DFT results

In<sub>7</sub>GaSe<sub>5</sub>S<sub>3</sub>, Ge at the In position (site 1 of 7) in a sheet, 1 in 14
functional: DFT (r2SCAN)
cell parameter a: 3.952 Å
cell parameter along the b axis: 13.61 Å
out-of-plane distance between the outermost atoms: 5.449 Å
doped-site bond distance d<sub>avg</sub>, averaged over the 4 nearest neighbours: 2.538 Å
ΔA<sub>atom</sub>/A<sub>atom</sub>: -0.125 %

InAsS<sub>3</sub>, Ti at the As position in a sheet, 1 in 4
functional: DFT (r2SCAN)
cell parameter a: 3.687 Å
cell parameter along the b axis: 6.389 Å
out-of-plane distance between the outermost atoms: 6.361 Å
doped-site bond distance d<sub>avg</sub>, averaged over the 3 nearest neighbours: 2.463 Å
ΔA<sub>atom</sub>/A<sub>atom</sub>: 0.150 %

Pd<sub>5</sub>In in R32, Au at the Pd position (next to 2 In and 10 Pd), 1 in 20
functional: DFT (r2SCAN)
cell parameter a: 4.846 Å
c: 13.93 Å
doped-site bond distance d<sub>avg</sub>, averaged over the 12 nearest neighbours: 2.829 Å
change in average atomic volume: 0.725 %

Al5P2As2Sb in Cm, Te substituting for P (site 1 of 2), 1 in 10
functional: DFT (r2SCAN)
cell parameter a: 13.38 Å
cell parameter along the b axis: 4.051 Å
c: 9.896 Å
doped-site bond distance d<sub>avg</sub>, averaged over the 4 nearest neighbours: 2.704 Å
change in average atomic volume: 1.206 %

anatase TiO2 in I41/amd, Pd substituting for Ti, 25% Pd
functional: hybrid DFT (HSE06)
cell parameter a: 3.816 Å
c: 9.381 Å
doped-site bond distance d<sub>avg</sub>, averaged over the 6 nearest neighbours: 1.971 Å
change in average atomic volume: 0.772 %

Ag<sub>2</sub>CdSiS<sub>3</sub>Se in Cm
functional: DFT (r2SCAN)
cell parameter a: 8.005 Å
cell parameter along the b axis: 7.876 Å
c: 7.054 Å

La<sub>2</sub>MoO<sub>5</sub> in I4/m
functional: DFT (r2SCAN)
cell parameter a: 8.933 Å
c: 6.095 Å

In<sub>4</sub>N<sub>2</sub>PSb in Amm2, S at the Sb position, 1 in 4
functional: DFT (r2SCAN)
cell parameter a: 3.928 Å
cell parameter along the b axis: 7.894 Å
c: 11.16 Å
doped-site bond distance d<sub>avg</sub>, averaged over the 4 nearest neighbours: 2.567 Å
change in average atomic volume: -2.043 %